Calculated properties

Au on Si's site next to interstitial Li in diamond cubic Si (space group Fd-3m) (charge -1, spin 1/2, about C1 symmetry, nucleus: Si with 4 Si at 2.36 to 2.37 Å, 3.86 Å from the atom with the most spin) was studied in r2SCAN on HSE06 geometries (remark: the isotropic part lacks core polarization), where its ²⁹Si isotropic hyperfine coupling constant equals -28.0 MHz and its b(²⁹Si) (A∥ = a + 2b) equals -4.05 MHz. An In atom (with a share of the trapped electrons; neighbours O at 2.12, 2.12 and 2.18 Å; nearest metal In at 2.85 Å; 3.11 Å from the defect) at interstitial H (charge -1; as a hydroxyl; nearest metals Zn at 2.4 Å, In at 2.5 Å, Zn at 2.6 Å, In at 2.8 Å and In at 3.1 Å) in In-Zn-O in the amorphous phase (In:Zn at. ratio 2:1) was studied in LAK ΔSCF on r2SCAN geometries (remark: not checked against measurements; a learned potential made the glass; metals trap two of the electrons, and in HSE06 such forms are almost never as stable as charge +1; includes a lasting rearrangement of the glass; without the cell's charged background, about 0.2 eV higher per unit of positive charge), where its core-electron binding energy shift ΔCEBE of In 3d from the In mean in the defect-free film equals -0.01 eV. Within rev-vdW-DF2, the reaction Ni(CH2CHCH2)2* → Ni(CH2CHCH2)* + CH2CHCH2* on Ni-terminated δ-Ni2Si(100) (axes b < a < c) precovered with 7.6 H per nm² (slab area 1.05 × 10⁻¹⁴ cm² per cell) (remark: this method missed its lab check on clean surfaces' barriers; it binds differently on the clean surface) is found to have a ΔE_a,app (covered − clean), with gas-phase reference states of 0.37 eV. Within a mean-field microkinetic model on rev-vdW-DF2 (worse than guessing on published processes), thermal (plasma-free) ALD of W on W(110), W(CH3)6 + (CH3)2NNH2 chemistry (doses: 10 Pa for 2 s then 100 Pa for 10 s, with 5 s purges) (remark: this model missed its lab check; the model has no sink for the precursor's carbon, so any that stays limits growth; saturation is unsure, as dense layers rebuild the surface; no growth of W, with solid C favoured; that may be false, as this functional puts deposition too far uphill) is found to have a net W deposition per ALD cycle at 100 °C of 0.00 atoms/nm², a net W deposition per ALD cycle at 200 °C of 0.00 atoms/nm², a net W deposition per ALD cycle at 300 °C of 0.00 atoms/nm² and a net W deposition per ALD cycle at 400 °C of 0.00 atoms/nm². Within r2SCAN+rVV10 with HSE06 band edges, Ir_{Ge} in rhombohedral germanium(II) telluride (optimal growth conditions for doping, Ir at -1.45 eV and Ge at -0.08 eV on a chemical-potential scale where the pure elements are 0) (remark: the defect may not keep this charge in a larger cell; not checked against measurements) is found to have a defect formation energy at the valence band maximum (q = -4) of 4.51 eV and a defect formation energy at the valence band maximum (q = -5) of 5.53 eV. Within HSE06, Ca on Ga's site next to Li on Ga's site in β-Ga2O3 (space group C2/m) (charge 0, spin 1/2, on the Ga site with 4 O at a mean 1.84 Å and the Ga site with 6 O at a mean 2.00 Å, about C1 symmetry, nucleus: Ga with 6 O at 1.92 to 2.18 Å, 2.18 Å from the atom with the most spin) (remark: the isotropic part lacks core polarization) is found to have a Fermi contact term for ⁶⁹Ga of -15.9 MHz and a b(⁶⁹Ga) (axial hf term, A∥ = a + 2b) of 0.95 MHz. Within r2SCAN+rVV10, the ligand transfer F* + SiCl(CH3)3 → Cl* + SiF(CH3)3, which hands Cl to a top Si atom (originally bonded to 3 N and 1 F) on β-Si3N4(0001) facet functionalized with F at 6.0/nm² and NH at 6.0/nm² (periodic surface cell, 1.50 nm² in area) (remark: not checked against measurements) is found to have a binding energy of the reactant on the surface before reaction (negative if bound) of -0.46 eV, a ΔE_rxn (separated reactants → separated products) of 0.26 eV, an energy of reaction from the isolated reactants to the adsorbed products, without desorption of -0.33 eV and a desorption energy (E_des) of the gas-phase product of 0.59 eV. A C_{O}-V_{O} pair in monoclinic hafnium(IV) oxide (O sites: CN = 4 to Hf, d_avg = 2.20 Å, and CN = 3 to Hf, d_avg = 2.08 Å, M = 1 μB (q = +3), 0 μB (q = +2), metastable at q = +3) was studied in HISS (remark: it has rearranged away from the named sites; one charge is never the lowest (negative U); such values missed their lab check), where its reorganization energy in charge state +3, from the optimized geometry of charge state +2 equals 1.09 eV, its mean number of phonons emitted (Huang–Rhys factor) on relaxing in charge state +3 from the charge +2 geometry equals 37, its effective harmonic phonon energy of the q = +3 potential energy curve in the +3/+2 configuration coordinate diagram equals 24 meV, its reorganization energy in charge state +2, from the optimized geometry of charge state +3 equals 1.10 eV, its mean number of phonons emitted (Huang–Rhys factor) on relaxing in charge state +2 from the charge +3 geometry equals 36 and its effective harmonic phonon energy of the q = +2 potential energy curve in the +3/+2 configuration coordinate diagram equals 25 meV.